First-principles data

LAK on r2SCAN+rVV10 geometries gives 2H-MoSe$_{2}$ (P63/mmc) with 12.5% of the Mo atoms replaced by Nb (2.0×10²¹ cm⁻³) (bulk layered crystal, periodic array of neutral dopants, at the undoped r2SCAN+rVV10 lattice, no spin-orbit coupling) (remark: not checked against measurements) a M$_{tot}$ per dopant of 0.34 μ_B, a Nb local moment of 0.04 μ_B and a magnetic moment on the ligands of Nb of 0.00 μ_B. TASK on r2SCAN geometries predicts that InGaZnO4 (R3m) with Nb on 25% of the Zn sites (3.1×10²¹ cm⁻³) (crystal with Ga and Zn in separate layers, periodic array of neutral dopants, at the undoped r2SCAN lattice, no spin-orbit coupling) (remark: not checked against measurements) has a M$_{tot}$ per dopant of 2.05 μ_B, a Nb local moment of 1.59 μ_B and a magnetic moment on the ligands of Nb of -0.03 μ_B. DFT (r2SCAN) gives β-Ga2O3 (C2/m) with Nb on 8.33% of the Ga sites (3.2×10²¹ cm⁻³) (periodic array of neutral dopants, site beside 6 O, at the undoped r2SCAN lattice, site symmetry m, no spin-orbit coupling) (remark: not checked against measurements; dopant states pin the Fermi level, so the carrier count is an estimate) a M$_{tot}$ per dopant of 1.82 μ_B, a Nb local moment of 1.37 μ_B and a magnetic moment on the ligands of Nb of 0.04 μ_B. DFT (r2SCAN) predicts that Si$_{3}$Ge (space group P-4m2) with 12.5% of the Ge atoms replaced by N (1.5×10²¹ cm⁻³) (ordered alloy, periodic array of neutral dopants, at the undoped r2SCAN lattice, site symmetry m, no spin-orbit coupling) (remark: not checked against measurements; another form is close in energy, and other methods may prefer it) has a M$_{tot}$ per dopant of 1 μ_B, a N local moment of 0.06 μ_B and a magnetic moment on the ligands of N of 0.23 μ_B. DFT (r2SCAN) predicts that the 4H polytype of SiC (P6₃mc) with indium substituted for 2.78% of its silicon atoms (1.3×10²¹ dopants per cm³) (periodic array of neutral dopants, site beside 4 C (hexagonal), at the undoped r2SCAN lattice, site symmetry 3m, no spin-orbit coupling) (remark: not checked against measurements; another form is close in energy, and other methods may prefer it; its carriers are neither clearly free nor bound) has a M$_{tot}$ per dopant of 0.82 μ_B, an In local moment of 0.06 μ_B and a magnetic moment on the ligands of In of 0.26 μ_B. TASK on r2SCAN+rVV10 geometries gives 2H-WS2 (P63/mmc) with V on 12.5% of the W sites (2.3×10²¹ cm⁻³) (bulk layered crystal, periodic array of neutral dopants, at the undoped r2SCAN+rVV10 lattice, no spin-orbit coupling) (remark: not checked against measurements) a M$_{tot}$ per dopant of 0.16 μ_B, a V local moment of 0.14 μ_B and a magnetic moment on the ligands of V of -0.02 μ_B. TASK on r2SCAN geometries gives InGaZnO$_{4}$:Nb (R3m, 11.1% substitution on the Zn site, [Nb] = 1.4×10²¹ cm⁻³) (crystal with Ga and Zn in separate layers, periodic array of neutral dopants, at the undoped r2SCAN lattice, no spin-orbit coupling) (remark: not checked against measurements) a M$_{tot}$ per dopant of 2.01 μ_B, a Nb local moment of 1.57 μ_B and a magnetic moment on the ligands of Nb of -0.04 μ_B. LAK on r2SCAN geometries predicts that Fd-3m Si with [N_Si] = 1.5×10²¹ cm⁻³ (3.12% of lattice sites) (periodic array of neutral dopants, at the undoped r2SCAN lattice, site symmetry 3m, no spin-orbit coupling) (remark: not checked against measurements; another form is close in energy, and other methods may prefer it) has a M$_{tot}$ per dopant of 1 μ_B, a N local moment of 0.07 μ_B and a magnetic moment on the ligands of N of 0.25 μ_B. LAK on r2SCAN geometries predicts that SnO$_{2}$:Mo (P42/mnm, 3.12% of Sn sites, [Mo] = 8.6×10²⁰ cm⁻³) (periodic array of neutral dopants, at the undoped r2SCAN lattice, no spin-orbit coupling) (remark: not checked against measurements) has a M$_{tot}$ per dopant of 1.98 μ_B, a Mo local moment of 1.69 μ_B and a magnetic moment on the ligands of Mo of 0.02 μ_B. TASK on r2SCAN geometries gives the 4H polytype of SiC (P6₃mc) with indium substituted for 6.25% of its silicon atoms (3.0×10²¹ dopants per cm³) (periodic array of neutral dopants, site beside 4 C (hexagonal), at the undoped r2SCAN lattice, site symmetry 3m, no spin-orbit coupling) (remark: not checked against measurements; another form is close in energy, and other methods may prefer it; its carriers are neither clearly free nor bound) a M$_{tot}$ per dopant of 0.57 μ_B, an In local moment of 0.07 μ_B and a magnetic moment on the ligands of In of 0.30 μ_B. TASK on r2SCAN geometries predicts that heavily gallium-doped 3C-SiC (F-43m, doping concentration 1.8×10²¹ cm⁻³, 3.7% C-site substitution) (periodic array of neutral dopants, at the undoped r2SCAN lattice, no spin-orbit coupling) (remark: not checked against measurements) has a M$_{tot}$ per dopant of 0.86 μ_B, a Ga local moment of 0.22 μ_B and a magnetic moment on the ligands of Ga of 0.16 μ_B. TASK on r2SCAN geometries predicts that bulk InP (F-43m) in which 3.12% of the indium sites are occupied by tin (impurity density 6.1×10²⁰ cm⁻³) (periodic array of neutral dopants, at the undoped r2SCAN+rVV10 lattice, no spin-orbit coupling) (remark: not checked against measurements; its carriers are neither clearly free nor bound) has a M$_{tot}$ per dopant of 0.68 μ_B, a Sn local moment of 0.12 μ_B and a magnetic moment on the ligands of Sn of 0.22 μ_B. HSE06 on r2SCAN geometries gives InGaZnO$_{4}$:W (R3m, 11.1% substitution on the Ga site, [W] = 1.4×10²¹ cm⁻³) (crystal with Ga and Zn in separate layers, periodic array of neutral dopants, at the undoped r2SCAN lattice, site symmetry m, no spin-orbit coupling) (remark: not checked against measurements; another form is close in energy, and other methods may prefer it) a M$_{tot}$ per dopant of 2.01 μ_B, a W local moment of 1.55 μ_B and a magnetic moment on the ligands of W of 0.14 μ_B. LAK on r2SCAN geometries predicts that 4H-SiC (P63mc) with N on 1.56% of the Si sites (7.6×10²⁰ cm⁻³) (periodic array of neutral dopants, site beside 4 C (quasi-cubic), at the undoped r2SCAN lattice, site symmetry m, no spin-orbit coupling) (remark: not checked against measurements; another form is close in energy, and other methods may prefer it) has a M$_{tot}$ per dopant of 1 μ_B, a N local moment of 0.23 μ_B and a magnetic moment on the ligands of N of 0.28 μ_B. r2SCAN on r2SCAN+rVV10 geometries gives phosphorus-doped 2H-MoTe$_{2}$ (P63/mmc) at a doping level of 5.4×10²⁰ atoms/cm³ (2.08% Te-site substitution) (bulk layered crystal, periodic array of neutral dopants, at the undoped r2SCAN+rVV10 lattice, no spin-orbit coupling) (remark: not checked against measurements; its carriers are neither clearly free nor bound) a M$_{tot}$ per dopant of 0.94 μ_B, a P local moment of 0.16 μ_B and a magnetic moment on the ligands of P of 0.19 μ_B. LAK on r2SCAN geometries predicts that InGaZnO$_{4}$:Ti (R3m, 11.1% substitution on the In site, [Ti] = 1.4×10²¹ cm⁻³) (crystal with Ga and Zn in separate layers, periodic array of neutral dopants, at the undoped r2SCAN lattice, no spin-orbit coupling) (remark: not checked against measurements; its carriers are neither clearly free nor bound) has a M$_{tot}$ per dopant of 0.75 μ_B, a Ti local moment of 0.65 μ_B and a magnetic moment on the ligands of Ti of -0.03 μ_B. LAK on r2SCAN+rVV10 geometries gives chlorine-doped 2H-WS$_{2}$ (P63/mmc) at a doping level of 7.7×10²⁰ atoms/cm³ (2.08% S-site substitution) (bulk layered crystal, periodic array of neutral dopants, at the undoped r2SCAN+rVV10 lattice, no spin-orbit coupling) (remark: not checked against measurements; its carriers are neither clearly free nor bound) a M$_{tot}$ per dopant of 0.77 μ_B, a Cl local moment of 0.03 μ_B and a magnetic moment on the ligands of Cl of 0.57 μ_B. DFT (r2SCAN) gives the 4H polytype of SiC (P6₃mc) with tellurium substituted for 6.25% of its silicon atoms (3.0×10²¹ dopants per cm³) (periodic array of neutral dopants, site beside 4 C (quasi-cubic), at the undoped r2SCAN lattice, site symmetry m) (remark: not checked against measurements; the moment in the relaxation may come from a coarse k-mesh) a M$_{tot}$ per dopant of 0.10 μ_B. LAK on r2SCAN geometries predicts that Al-doped 3C-SiC (F-43m, 7.6×10²⁰ cm⁻³, 1.56% of C sites substituted) (periodic array of neutral dopants, at the undoped r2SCAN lattice, no spin-orbit coupling) (remark: not checked against measurements) has a M$_{tot}$ per dopant of 1 μ_B, an Al local moment of 0.15 μ_B and a magnetic moment on the ligands of Al of 0.20 μ_B.